DFT results

| Crystal | Symmetry | Method | Result |
|---|---|---|---|
| Ag1 P2 S6 Y1 | P-31c | r²SCAN+rVV10 | nearest-neighbour bond length d(P–S) 2.03 Å; nearest-neighbour bond length d(Y–S) 2.75 Å; nearest-neighbour bond length d(Ag–S) 2.80 Å |
| Ba2 Ga3 Pd1 Sn4 | P-4m2 | DFT (r2SCAN) | nearest-neighbour bond length d(Ga–Sn) 2.74 Å; nearest-neighbour bond length d(Pd–Sn) 2.78 Å; nearest-neighbour bond length d(Ba–Pd) 3.59 Å |
| K4IO6 | R-3c | DFT (r2SCAN) | nearest-neighbour bond length d(I–O) 1.89 Å; nearest-neighbour bond length d(K–O) 2.66 Å |
| Ga1 Pd6 Pt1 | P4/mmm | DFT (r2SCAN) | nearest-neighbour bond length d(Pd–Ga) 2.71 Å; distance between nearest palladium atoms 2.71 Å; nearest-neighbour bond length d(Pd–Pt) 2.77 Å |
| NbCoRu2 | Amm2 | DFT (r2SCAN) | nearest-neighbour bond length d(Co–Ru) 2.63 Å; distance between nearest ruthenium atoms 2.63 Å; nearest-neighbour bond length d(Nb–Co) 2.66 Å; nearest-neighbour bond length d(Nb–Ru) 2.67 Å |
| As3 Ba3 Sn1 | Pnma | r²SCAN+rVV10 | nearest-neighbour bond length d(Sn–As) 2.69 Å; nearest-neighbour bond length d(Ba–As) 3.20 Å |
| Ba1 Cs1 H1 O4 Si1 | P2<sub>1</sub> | DFT (r2SCAN) | nearest-neighbour bond length d(H–O) 1.01 Å; nearest-neighbour bond length d(Si–O) 1.62 Å; nearest-neighbour bond length d(Ba–O) 2.52 Å; nearest-neighbour bond length d(Cs–O) 3.05 Å |
| EuPt4In | F-43m | DFT (r2SCAN) | distance between nearest platinum atoms 2.69 Å; nearest-neighbour bond length d(Eu–Pt) 3.17 Å; nearest-neighbour bond length d(Pt–In) 3.17 Å |
| Ac1 Cs1 F4 | P4/mmm | DFT (r2SCAN) | nearest-neighbour bond length d(Ac–F) 2.53 Å; nearest-neighbour bond length d(Cs–F) 3.01 Å |
| V6 Zn1 | R-3 | DFT (r2SCAN) | distance between nearest vanadium atoms 2.49 Å; distance between nearest zinc atoms 2.49 Å |
| Na3FeB4O9 | P21/m | r²SCAN+U | nearest-neighbour bond length d(B–O) 1.37 Å; nearest-neighbour bond length d(Fe–O) 1.86 Å; nearest-neighbour bond length d(Na–O) 2.19 Å |
| Cl4 Sb1 Tl1 | P2<sub>1</sub>/c | r²SCAN+rVV10 | nearest-neighbour bond length d(Sb–Cl) 2.40 Å; nearest-neighbour bond length d(Tl–Cl) 3.16 Å |